Formula & Symmetry & Case & Method & Calculated Eg^QP (G₀W₀) [eV] & experimental value \\
\hline
BaP2N4 & P6_322 & - & G0W0 from r2SCAN & 4.65 & - \\
NaTa(BO3)2 & R-3 & - & G0W0 from r2SCAN & 6.76 & - \\
Ba3P6O6N8 & P-3 & - & G0W0 from r2SCAN & 7.03 & - \\
K4Na4Tl3InAl4F24 & P-42m & - & G0W0 from r2SCAN & 7.83 & - \\
francium astatide & Pm-3m & - & G0W0 from r2SCAN & 4.71 & - \\
WMoO6 & Pmn2_1 & - & G0W0 from r2SCAN & 3.00 & - \\
Mg2ScO2(BO3) & Pbam & - & G0W0 from r2SCAN & 7.11 & - \\
KMgAs & P4/nmm & - & G0W0 from r2SCAN & 2.45 & - \\
Ra2CdO3 & Cmc2_1 & - & G0W0 from r2SCAN & 2.56 & - \\
lithium calcium orthosilicate & I-42m & - & G0W0 from r2SCAN & 8.69 & - \\
HgZn3S4 & Pmn2_1 & - & G0W0 from r2SCAN & 2.70 & - \\
Cs2Rb2BaSrTh2O8 & Pma2 & - & G0W0 from r2SCAN & 5.38 & - \\
Si2Se3S & C2 & - & G0W0 from r2SCAN & 3.99 & - \\
rubidium perchlorate & I4_1/amd & - & G0W0 from r2SCAN & 9.88 & - \\
BiScO4 & P2/c & - & G0W0 from r2SCAN & 2.72 & - \\
InBrF2 & Cc & - & G0W0 from r2SCAN & 4.21 & - \\
MgBe2N2 & P-3m1 & - & G0W0 from r2SCAN & 6.24 & - \\
B2 strontium monoxide & - & - & G0W0 from r2SCAN & 5.06 & SrO (phase not stated): band gap = 5.7 eV (indirect, approximate) \\
Na3LiPt4As4S8 & P1 & against: InP & G0W0 from r2SCAN & 2.59 & - \\
tetragonal bismuth(III) oxychloride & P4/nmm & - & G0W0 from r2SCAN & 4.03 & band gap = 3.19 eV (indirect) \\